Computed values

According to LDA, an As substitutional on S (As(S)) (site 2 of 2) in Sn₄TiS₂Se₈ (P3m1, trigonal) (1 in 6) (remark: doubtful: it includes the strain energy of another functional's geometry) has a substitution energy of 1.52 eV.
At the PBEsol level, a La substitutional on Sr (La(Sr)) (next to 3 Au and 4 Cu) in CuAuSr₂ (P2₁/m, monoclinic) (1 in 16) shows a substitution energy of 0.05 eV.
According to MS-B86bl, Br substituting for O (site 1 of 7) in Ba3V4O13 (C2/c) (1 in 26) (remark: doubtful: it includes the strain energy of another functional's geometry) has a substitution energy of 3.77 eV.
According to r2SCAN+rVV10, a Sb substitutional on Ge (Sb(Ge)) in GaCa₂GeAs (P2₁/m, monoclinic) (1 in 6) (remark: doubtful: it includes the strain energy of another functional's geometry) has a substitution energy of -0.49 eV.
At the PBEsol level, a Ga substitutional on Co (Ga(Co)) in CoFe₃Nb₂ (R3̄m, rhombohedral) (1 in 4) shows a substitution energy of -0.45 eV.
According to r2SCAN+rVV10, a Sb substitutional on Se (Sb(Se)) in wurtzite magnesium selenide (1 in 24) (remark: doubtful: it includes the strain energy of another functional's geometry) has a substitution energy of 3.68 eV.
At the PET-OMat-S (machine-learned potential) level, a Zr substitutional on In (Zr(In)) in chalcopyrite copper indium ditelluride (1 in 10) shows a substitution energy of -0.13 eV.
At the r²SCAN level, a Pd substitutional on Ir (Pd(Ir)) in Zn₅CuIr₂ (I4/mmm, tetragonal) (1 in 8) shows a substitution energy of -0.51 eV.
According to MACE-MPA-0 (machine-learned potential), an As substitutional on O (As(O)) (4-fold site) in dicalcium stannate (Pbam, orthorhombic) (1 in 16) has a substitution energy of 6.02 eV.
At the PBEsol level, Sb substituting for Co in Co3N (P6322) (1 in 18) shows a substitution energy of 1.82 eV.
At the r2SCAN+rVV10 level, a C substitutional on O (C(O)) (site 3 of 4) in VNbO₅ (Pnma, orthorhombic) (1 in 20) (remark: doubtful: it includes the strain energy of another functional's geometry) shows a substitution energy of 7.88 eV.
At the MS0 level, an Au substitutional on Zn (Au(Zn)) in ZnAg₂SiO₄ (Pc, monoclinic) (1 in 4) (remark: doubtful: it includes the strain energy of another functional's geometry) shows a substitution energy of 4.06 eV.
At the optPBE-vdW level, Si substituting for As (site 1 of 6) in In2Ga5PAs6 (Cm) (1 in 18) (remark: doubtful: it includes the strain energy of another functional's geometry) shows a substitution energy of 1.15 eV.
At the PBEsol level, a Cu substitutional on Nb (Cu(Nb)) in hexagonal niobium diboride (1 in 8) shows a substitution energy of 3.21 eV.
According to MACE-MPA-0 (machine-learned potential), B at the Zn position (site 2 of 2) in BeZn4S5 (I-4m2, no. 119) (1 out of 20) has a substitution energy of 2.01 eV.
According to r²SCAN, Au substituting for Cu in delafossite CuInO2 (R-3m) (1 in 7) has a substitution energy of 0.62 eV.
At the GAM level, a Ta substitutional on Al (Ta(Al)) (site 2 of 2) in D022 niobium trialuminide (I4/mmm, tetragonal) (1 in 27) (remark: doubtful: it includes the strain energy of another functional's geometry) shows a substitution energy of 1.94 eV.
According to PBEsol, Cu substituting for Pt in V7Pt (Im-3m) (1 in 4) has a substitution energy of 2.24 eV.
At the LDA level, an Au substitutional on Ga (Au(Ga)) in beta-gallium monoselenide (1 in 16) (remark: doubtful: it includes the strain energy of another functional's geometry) shows a substitution energy of 1.89 eV.
At the vdW-DF level, an As substitutional on Mg (As(Mg)) (6-fold site) in ordered inverse spinel dimagnesium titanate (1 in 8) (remark: doubtful: it includes the strain energy of another functional's geometry) shows a substitution energy of 6.70 eV.
At the MS-PBEl level, a Cd substitutional on Sn (Cd(Sn)) in SnZnCu₄ (F4̄3m, cubic) (1 in 4) (remark: doubtful: it includes the strain energy of another functional's geometry) shows a substitution energy of 0.48 eV.
At the HSE06 level, a S substitutional on Te (S(Te)) in Sc₂TeSe (P6₃/mmc, hexagonal) (1 in 8) shows a substitution energy of -0.78 eV.
According to BEEF-vdW, a Mo substitutional on Ta (Mo(Ta)) in wolframite-type scandium orthotantalate (P2/c, monoclinic) (1 in 4) (remark: doubtful: it includes the strain energy of another functional's geometry) has a substitution energy of 3.95 eV.
According to r2SCAN+rVV10, a Sc substitutional on Ca (Sc(Ca)) in FeIrCaGe₂ (I4̄m2, tetragonal) (1 in 5) (remark: doubtful: it includes the strain energy of another functional's geometry) has a substitution energy of 0.25 eV.
According to r²SCAN, a Ti substitutional on Sc (Ti(Sc)) (4-fold site) in Sc₄MgCaO₈ (R3m, rhombohedral) (1 in 16) (remark: doubtful: the run may have ended in a false, metastable or unconverged electronic or spin state) has a substitution energy of 2.32 eV.
According to rev-vdW-DF2, a Bi substitutional on Te (Bi(Te)) (3-fold site) in AgYBaTe₃ (Cmcm, orthorhombic) (1 in 18) (remark: doubtful: it includes the strain energy of another functional's geometry) has a substitution energy of 2.05 eV.
At the PBEsol level, a Pb substitutional on Ag (Pb(Ag)) in In₂AgNaTe₄ (I4̄, tetragonal) (1 in 4) shows a substitution energy of 0.68 eV.
At the HSE06 level, a vanadium substitutional on Mo in AlMoTiN (P6₃mc, hexagonal) (1 in 8) shows a substitution energy of -1.43 eV.
According to r2SCAN+D3(BJ), Zn substituting for Al in AlN (F-43m) (1 in 27) has a substitution energy of 4.84 eV.
According to r²SCAN, a Sb substitutional on Zr (Sb(Zr)) in a sheet of NbZrSe₄ (1 in 6) has a substitution energy of 3.94 eV.
According to HSE06, a Cl substitutional on F (Cl(F)) (site 1 of 3) in BaBOF₃ (P2₁/c, monoclinic) (1 in 24) has a substitution energy of 3.12 eV.
According to PBEsol, an Al substitutional on Ge (Al(Ge)) (site 1 of 3) in SrGe₂O₅ (P1̄, triclinic) (1 in 8) has a substitution energy of -1.56 eV.